Computed values

DFT (PBEsol) run on Ca₂As₂O₇ (space group P1̄) finished: ε(0) = 10.6